Simulation summary

CH3NC(ads) → CH2NC(ads) + H(ads) on the Rh(111) surface was studied in r2SCAN+rVV10//rev-vdW-DF2 (remark: the same calculation in rev-vdW-DF2 missed its lab check; the slab's lower magnetic state isn't used), where its activation barrier relative to the adsorbed reactant equals 0.76 eV.
Within a collision-limit estimate on r2SCAN-D4//PBE0-D3(BJ) with Lindemann falloff, the gas-phase reaction cyclo[CH(CH2CH3)CH2CH2CH2CH2] → cyclo[CH2CH2CH2CH2CH] + C2H5 (remark: not checked against measurements) is found to have a lg(k_upper / s⁻¹) at 300 °C, 100 Pa of N2 of -8.0.
Within r2SCAN+rVV10, the band of the O-H stretch of OH bonded to Si (one mode per cell) at the reacting site before the step O-H* + HfCl4 → O-HfCl3* + HCl on dried amorphous SiO2 slab with a free OH coverage of 1.4 per nm² and strained Si exposed at the surface (A_cell = 1.5 nm²) (remark: one small patch, and a learned potential made the glass) is found to have an average length of the stretching bonds of 0.960 Å and a Cartesian spring constant between the bonded atoms along the internuclear axis of 50.7 eV/Å².
An O atom (bonded to 1 In and 2 Ga at 1.86 to 2.18 Å) in In-Ga-O in the amorphous phase (In:Ga at. ratio 1:1) (quenched, defect-free, sample ID 4) was studied in HSE06 on r2SCAN geometries (remark: such values missed their lab check; a learned potential made the glass), where its electric quadrupole coupling constant C_Q of the O-17 nucleus equals 6.89 MHz.
Within DD-PBE0 on HSE06 geometries, an interstitial Nb atom in Si-I (charge 0, spin 1/2, about C3v symmetry, nucleus: Si with 4 Si at 2.33 to 2.35 Å, 4.53 Å from the atom with the most spin, mean of 3 alike) (remark: sensitive to the k-mesh; the isotropic part lacks core polarization) is found to have a ²⁹Si isotropic hyperfine coupling constant of -14.3 MHz and an A_dip(²⁹Si) (A∥ = A_iso + 2A_dip) of -0.44 MHz.
C15 LuAl2 was studied in HSE06 (remark: not checked against measurements), where its ρ₀λ product (constant mean free path approximation) equals 14.4 ×10⁻¹⁶ Ω m².
lead-doped tetragonal ZrO2 (space group P42/nmc) with Pb on 9.38% of its cation sites and compensating vacancies on 4.69% of its O sites (fully relaxed, single Zr29Pb3O61 SQS) was studied in r2SCAN+rVV10 (remark: the tetragonal cell is distorted, and is tetragonal only on average), where its Z*(Pb), mean equals 3.45 e, its Z*(Zr), mean equals 5.42 e and its Z*(O), mean equals -2.75 e.
The reaction In(acac)* + F* + Sn(acac)2(g) → In(acac)2* + SnF(acac)(g) at a top In atom (originally bonded to 6 F) on (01-12) InF3 (A = 1.17 nm² per surface cell) was studied in ωB97M-V//r2SCAN+rVV10 (remark: not checked against measurements; a state may be metastable; crowded by its periodic images), where its energy of reaction for ligand uptake equals -0.16 eV.